Simulation summary

| crystal | symmetry | case | functional | result |
|---|---|---|---|---|
| NiTaO4 (nickel tantalum oxide) | I4_1md, No. 109 | (110) slab, t_film = 11.6 Å | PBEsol+DMFT | long-time d-shell moment in the paramagnet (maximum over sites) 1.025 Bohr magnetons; largest instantaneous d-electron local moment 1.397 Bohr magnetons |
| InGa3TeSe3 | Cm, No. 8 | - | HSE06+D3 | a-axis lattice constant 17.17 Å; lattice constant b 3.892 Å; lattice constant c 6.752 Å; density ρ 5.112 g/cc; mean nearest-neighbour distance 2.515 Å; conventional-cell β 97.64 ° |
| lead(IV) sulfide (010) surface | Pnnm, No. 58 | t_film = 10.5 Å | r2SCAN meta-GGA | surface energy per unit area 0.2 J/m² |
| Cs2CdTiO4 (cesium cadmium titanium oxide) | I-4, No. 82 | - | BEEF-vdW | volume per atom 22 A^3/atom |
| Hf4NbN4 (hafnium niobium nitride) | I4/m, No. 87 | (001) slab, t_film = 6.8 Å | HSEsol | calculated Eg 0.0 eV |
| Ir-Co-Ga compound Ir6CoGa5 | Immm, No. 71 | - | DFT (PBEsol) | bulk modulus B0 252 GPa |
| BaGaP2O8 | P-3, No. 147 | - | TM | electronic DOS in a window of about ±0.4 eV centered on the Fermi energy 0.661 states/eV per atom |
| Y-Cu-Zn-Al compound Y2Cu3Zn4Al | P-4m2, No. 115 | - | r2SCAN+SOC | electronic DOS in a window of about ±0.4 eV centered on the Fermi energy 0.498 states/eV per atom |
| palladium | Fm-3m, No. 225 | platinum substitutional, substituted fraction x = 1/27 | vdW-DF-cx | electronic DOS in a window of about ±0.4 eV centered on the Fermi energy 1.786 states/eV per atom |
| Cs2NaScH6 (cesium sodium scandium hydride) | - | (110)-oriented film, ≈9-Å-thick layer | mBEEF | calculated minimum vertical band gap 3.281 eV |
| Co-Pt-Ni compound CoPt2Ni2 | I4mm, No. 107 | - | DFT (PBEsol) | electronic DOS in a window of about ±0.4 eV centered on the Fermi energy 1.346 states/eV per atom; spin polarization near the Fermi level -44.93 %; highest spin magnetic moment among all atomic sites 1.864 Bohr magnetons |
| CaPd4P2 | P42/mnm | (001) surface, 9.2 Å film | r2SCAN-L | electronic DOS in a window of about ±0.2 eV centered on the Fermi energy 0.591 states/eV per atom |
| Sr-Ca compound Sr5Ca | P4/mmm, No. 123 | (101) slab, t_film = 13.2 Å | HSE06 hybrid DFT | calculated Eg 0.0 eV |
| perovskite Ti3AlC | - | gallium on the titanium site, substituted fraction x = 1/24 | DFT (PBEsol) | electronic DOS in a window of about ±0.4 eV centered on the Fermi energy 0.659 states/eV per atom |
| Co2Ru4Ge2Si | Amm2, No. 38 | - | PET-OMat-S (machine-learned potential) | formation enthalpy -0.1 eV per atom |
| Ti5Se4 (titanium selenide) | I4/m, No. 87 | silicon on the titanium site (12-fold site), substituted fraction x = 1/15 | PET-OMat-S (machine-learned potential) | energy of substitution 1.2 eV |